First-principles data

Q: What does Boltzmann equation in r²SCAN+rVV10 give for BaBe2As2 in I4/mmm, No. 139 (temperature: 300)?
A: The mean lattice thermal conductivity at 300 K by the Boltzmann equation in r2SCAN is 5.94 W/(m K), the lattice thermal conductivity in r2SCAN with dispersion forces at 300 K in the worst direction is 3.94 W/(m K), the ratio of the lattice thermal conductivity in r2SCAN with dispersion forces at 300 K in the best direction to that in the worst is 1.8, the mean width of the phonons, as a share of their frequency, in r2SCAN with dispersion forces at 300 K is 1.6 % and the share of the lattice thermal conductivity that is tunnelling between modes at 300 K by the Boltzmann equation in r2SCAN is 2.21 %.

Task: estimate the Boltzmann equation in r²SCAN result for TlGe2BO6 in I41/a, No. 88 (temperature: 300).
Answer: mean lattice thermal conductivity at 300 K by the Boltzmann equation in r2SCAN 0.93 W/(m K), lattice thermal conductivity in its worst direction at 300 K by the Boltzmann equation in r2SCAN 0.85 W/(m K), ratio of the best direction's lattice thermal conductivity to the worst's at 300 K by the Boltzmann equation in r2SCAN 1.29, mean width of the phonons, as a share of their frequency, in r2SCAN at 300 K 4.9 % and share of the lattice thermal conductivity that is tunnelling between modes in r2SCAN at 300 K 60 %

Task: estimate the Boltzmann equation in r²SCAN+rVV10 result for KAl3SnP4 in P3m1, No. 156 (temperature: 300).
Answer: mean lattice thermal conductivity at 300 K by the Boltzmann equation in r2SCAN 10.98 W/(m K), lattice thermal conductivity in r2SCAN with dispersion forces at 300 K in the worst direction 2.60 W/(m K), ratio of the lattice thermal conductivity in r2SCAN with dispersion forces at 300 K in the best direction to that in the worst 5.8, mean width of the phonons, as a share of their frequency, in r2SCAN with dispersion forces at 300 K 0.6 % and share of the lattice thermal conductivity that is tunnelling between modes at 300 K by the Boltzmann equation in r2SCAN 0.81 %

Task: estimate the Boltzmann equation in r²SCAN result for Y8Pt8O27 in C2, No. 5 (temperature: 300, grain: 50).
Answer: mean lattice thermal conductivity at 300 K by the Boltzmann equation in r2SCAN 14.45 W/(m K), lattice thermal conductivity in its worst direction at 300 K by the Boltzmann equation in r2SCAN 12.92 W/(m K), ratio of the best direction's lattice thermal conductivity to the worst's at 300 K by the Boltzmann equation in r2SCAN 1.19, mean width of the phonons, as a share of their frequency, at 300 K by the Boltzmann equation in r2SCAN 1.38 %, share of the lattice thermal conductivity that is tunnelling between modes at 300 K by the Boltzmann equation in r2SCAN 3.75 % and mean lattice thermal conductivity in r2SCAN at 300 K in grains of 50 nm 3.9 W/(m K)

Q: What does Boltzmann equation in r²SCAN give for AlSbO4 in Cmmm, No. 65 (temperature: 300)?
A: The mean lattice thermal conductivity at 300 K by the Boltzmann equation in r2SCAN is 43.91 W/(m K), the lattice thermal conductivity in its worst direction at 300 K by the Boltzmann equation in r2SCAN is 27.69 W/(m K), the ratio of the best direction's lattice thermal conductivity to the worst's at 300 K by the Boltzmann equation in r2SCAN is 2.11, the mean width of the phonons, as a share of their frequency, at 300 K by the Boltzmann equation in r2SCAN is 0.76 % and the share of the lattice thermal conductivity that is tunnelling between modes at 300 K by the Boltzmann equation in r2SCAN is 0.62 %.

Task: estimate the Boltzmann equation in r²SCAN+rVV10 result for Mg2AlAsN4 in I-4, No. 82 (temperature: 300).
Answer: mean lattice thermal conductivity at 300 K by the Boltzmann equation in r2SCAN 62.65 W/(m K), lattice thermal conductivity in r2SCAN with dispersion forces at 300 K in the worst direction 61.5 W/(m K), ratio of the best direction's lattice thermal conductivity to the worst's at 300 K by the Boltzmann equation in r2SCAN 1.05, mean width of the phonons, as a share of their frequency, at 300 K by the Boltzmann equation in r2SCAN 0.36 % and share of the lattice thermal conductivity that is tunnelling between modes at 300 K by the Boltzmann equation in r2SCAN 0.18 %

Task: estimate the Boltzmann equation in r²SCAN result for Mg3Ta6O11 in P-3m1, No. 164 (temperature: 300).
Answer: mean lattice thermal conductivity at 300 K by the Boltzmann equation in r2SCAN 16.99 W/(m K), lattice thermal conductivity in its worst direction at 300 K by the Boltzmann equation in r2SCAN 13.77 W/(m K), ratio of the best direction's lattice thermal conductivity to the worst's at 300 K by the Boltzmann equation in r2SCAN 1.35, mean width of the phonons, as a share of their frequency, at 300 K by the Boltzmann equation in r2SCAN 0.87 % and share of the lattice thermal conductivity that is tunnelling between modes at 300 K by the Boltzmann equation in r2SCAN 1.36 %

Task: estimate the Boltzmann equation in r²SCAN+rVV10 result for Y4NiRh3BiTe3 in R3m, No. 160 (temperature: 300).
Answer: mean lattice thermal conductivity at 300 K by the Boltzmann equation in r2SCAN 3.92 W/(m K), lattice thermal conductivity in its worst direction at 300 K by the Boltzmann equation in r2SCAN 3.87 W/(m K), ratio of the best direction's lattice thermal conductivity to the worst's at 300 K by the Boltzmann equation in r2SCAN 1.03, mean width of the phonons, as a share of their frequency, at 300 K by the Boltzmann equation in r2SCAN 0.86 % and share of the lattice thermal conductivity that is tunnelling between modes at 300 K by the Boltzmann equation in r2SCAN 4.50 %

Task: estimate the Boltzmann equation in r²SCAN result for LiZrPdIn in F-43m (temperature: 300).
Answer: mean lattice thermal conductivity at 300 K by the Boltzmann equation in r2SCAN 9.94 W/(m K), lattice thermal conductivity in its worst direction at 300 K by the Boltzmann equation in r2SCAN 9.94 W/(m K), ratio of the best direction's lattice thermal conductivity to the worst's at 300 K by the Boltzmann equation in r2SCAN 1.00, mean width of the phonons, as a share of their frequency, at 300 K by the Boltzmann equation in r2SCAN 0.43 % and share of the lattice thermal conductivity that is tunnelling between modes at 300 K by the Boltzmann equation in r2SCAN 2.02 %

Task: estimate the Boltzmann equation in r²SCAN+D4 result for MoO2 in P63/mmc (temperature: 300).
Answer: mean lattice thermal conductivity at 300 K by the Boltzmann equation in r2SCAN 143.20 W/(m K), lattice thermal conductivity in r2SCAN with dispersion forces at 300 K in the worst direction 2.99 W/(m K), ratio of the best direction's lattice thermal conductivity to the worst's at 300 K by the Boltzmann equation in r2SCAN 71.30, mean width of the phonons, as a share of their frequency, in r2SCAN with dispersion forces at 300 K 0.4 % and share of the lattice thermal conductivity that is tunnelling between modes at 300 K by the Boltzmann equation in r2SCAN 0.03 %

Q: What does Boltzmann equation in r²SCAN give for Ca2Pt3O8 in R-3m (temperature: 300)?
A: The mean lattice thermal conductivity at 300 K by the Boltzmann equation in r2SCAN is 26.96 W/(m K), the lattice thermal conductivity in its worst direction at 300 K by the Boltzmann equation in r2SCAN is 16.06 W/(m K), the ratio of the best direction's lattice thermal conductivity to the worst's at 300 K by the Boltzmann equation in r2SCAN is 2.02, the mean width of the phonons, as a share of their frequency, at 300 K by the Boltzmann equation in r2SCAN is 0.65 % and the share of the lattice thermal conductivity that is tunnelling between modes at 300 K by the Boltzmann equation in r2SCAN is 0.82 %.

Q: What does Boltzmann equation in r²SCAN+rVV10 give for In7As5S3 in P3m1, No. 156 (remark: without scattering by electrons; metallic, and in good metals electrons carry most of the heat; the lattice part leaves out scattering by electrons, so may be too high)?
A: The mean lattice thermal conductivity at 300 K by the Boltzmann equation in r2SCAN is 1.91 W/(m K) and the mean lattice thermal conductivity in r2SCAN with dispersion forces at 300 K in grains of 50 nm is 1.4 W/(m K).